Crystal; Space group; Case; Theory; Remark; Result
Ge3Si3N8; P-6, #174; +1.5% biaxial strain in the (0001) plane, other dimensions held; PBE; -; "lowest optical phonon frequency at Γ (imaginary shown as negative) 138.0 cm⁻¹; ⟨ε_∞⟩ 4.781; long-wavelength index of refraction (isotropic average) 2.187; birefringence Δn (n_e − n_o) 0.003"
SnSiN2O; Cc; -; PBE; -; "lowest optical phonon frequency at Γ (imaginary shown as negative) 114.3 cm⁻¹; ⟨ε_∞⟩ 4.077; long-wavelength index of refraction (isotropic average) 2.019"
Li3SrGaTe4; P-43m, #215; -; PET-OMAD-S (machine-learned potential); -; lowest optical phonon frequency at Γ (imaginary shown as negative) 50.24 cm⁻¹
SrZn2Si2; P-3m1, #164; -; PET-OMat-S (machine-learned potential); -; lowest optical phonon frequency at Γ (imaginary shown as negative) 28.32 cm⁻¹
AlGa2N3; P3m1, #156; -; PBE; -; lowest optical phonon frequency at Γ (imaginary shown as negative) 121.5 cm⁻¹
Bi2Te3; -; sheet; PET-OMAD-S+D3(BJ) (machine-learned potential); -; lowest optical phonon frequency at Γ (imaginary shown as negative) 38.96 cm⁻¹
Cd2STe; P3m1, #156; +3% biaxial strain in the (0001) plane, other dimensions held; PET-OMat-S (machine-learned potential); -; lowest optical phonon frequency at Γ (imaginary shown as negative) 36.14 cm⁻¹
PbSiN2; R3m, #160; -; PBE+D3(BJ); -; "lowest optical phonon frequency at Γ (imaginary shown as negative) 118.5 cm⁻¹; ⟨ε_∞⟩ 7.899; long-wavelength index of refraction (isotropic average) 2.811"
SrInCrO4; I4mm; -; CHGNet 0.3.0 (machine-learned potential); not the ground state; lowest optical phonon frequency at Γ (imaginary shown as negative) -197.2 cm⁻¹
In4AlGa3N7Sb; Pm, #6; -; PET-MAD-S 1.6 (machine-learned potential); -; lowest optical phonon frequency at Γ (imaginary shown as negative) 63.78 cm⁻¹
VMoTe2; P-3m1, #164; -; MACE-MPA-0 (machine-learned potential); -; lowest optical phonon frequency at Γ (imaginary shown as negative) -83.84 cm⁻¹
L12 TaRh3; Pm-3m; -; r2SCAN; -; lowest optical phonon frequency at Γ (imaginary shown as negative) 126.2 cm⁻¹
In3GaTe2Se2; P3m1; -4.5% uniaxial strain along [1-100]; r2SCAN+rVV10; -; lowest optical phonon frequency at Γ (imaginary shown as negative) 13.76 cm⁻¹
MgZnO2; Pmc2_1, #26; -1.6% uniaxial strain along [100]; PET-MAD-S 1.6 (machine-learned potential); -; lowest optical phonon frequency at Γ (imaginary shown as negative) 95.87 cm⁻¹
GeSi7; Pm, #6; +4.5% shear strain between [010] and [100]; LDA; -; lowest optical phonon frequency at Γ (imaginary shown as negative) 82.29 cm⁻¹
Hf2NbVN4; C2/m, #12; -; SevenNet-l3i5 (machine-learned potential); -; lowest optical phonon frequency at Γ (imaginary shown as negative) 52.88 cm⁻¹
In3BN4; P3m1; -; LDA; -; lowest optical phonon frequency at Γ (imaginary shown as negative) -279.4 cm⁻¹
ScSbSeTe2; Cm, #8; -; PET-MAD-S 1.6+D3(BJ) (machine-learned potential); -; lowest optical phonon frequency at Γ (imaginary shown as negative) 29.89 cm⁻¹
LaNbO4 (lanthanum niobate); I4_1/a, #88; +0.5% biaxial strain in the (001) plane; PBE; -; lowest optical phonon frequency at Γ (imaginary shown as negative) 93.28 cm⁻¹
GaInAsBi; P3m1, #156; -; LDA; -; lowest optical phonon frequency at Γ (imaginary shown as negative) 28.17 cm⁻¹
R8 silicon; R-3, #148; -; PBE; -; lowest optical phonon frequency at Γ (imaginary shown as negative) 130.0 cm⁻¹
K2CdSiSe4; I-4, #82; -; PBE; -; "lowest optical phonon frequency at Γ (imaginary shown as negative) 35.87 cm⁻¹; ⟨ε_∞⟩ 4.996; long-wavelength index of refraction (isotropic average) 2.235; birefringence Δn (n_e − n_o) -0.095"
MgGa2GeN4; Pmm2, #25; +1% biaxial strain in the (001) plane; PBEsol; -; lowest optical phonon frequency at Γ (imaginary shown as negative) 142.2 cm⁻¹
Cu2MnN2; P-3m1; -; SevenNet-l3i5 (machine-learned potential); doubtful: it relaxed to a cell whose proportions differ from the given one's by over 8%; lowest optical phonon frequency at Γ (imaginary shown as negative) -91.53 cm⁻¹